Computed values

* lanthanum nickel rhodium hydride LaNi₂Rh₃H₆ [P3m1]: r²SCAN formation energy -0.29 eV atom⁻¹
* ordered K₀.₅Na₀.₅C [P2₁3]: r²SCAN density 1.59 g/cc, energy relative to competing phases 226 meV per atom, E_coh 4.09 eV atom⁻¹
* lead magnesium iodide PbMg₂I₆ [P3̄m1]: DD-RSH-CAM with spin-orbit coupling calculated difference between the lowest direct and fundamental band gaps (E_dir − Eg) in DD-RSH-CAM 0.00 eV
* CaEr₆Ir₂Po₂ [Imm2]: r²SCAN density 10.18 g/cc, energy relative to competing phases 74 meV per atom, D(EF) 0.63 per eV per atom
* Ba4AgCu2FeO8 [P42/mmc]: r²SCAN+U calculated band-gap energy 0.86 eV
* Mo₂CH [P3̄m1]: r²SCAN net spin moment 0.00 μB/atom
* HfNiGe [Pnma]: PBE formation energy -0.73 eV atom⁻¹
* CsKNi2F6 [P4/mmm]: r²SCAN+U formation energy -2.62 eV atom⁻¹
* RbCaHfF7 [Cmcm]: HSE06 calculated band-gap energy 8.69 eV
* potassium gadolinium copper iodide KGdCuI₅ [C2/c]: r²SCAN+rVV10 formation energy -1.22 eV atom⁻¹
* PdAuSn₃Bi₃ intermetallic [R3m]: r²SCAN shear modulus 15 GPa, Young's modulus (Y) 40 GPa
* BeHF [C2]: r²SCAN+rVV10 cell volume per atom 9.1 Å3/atom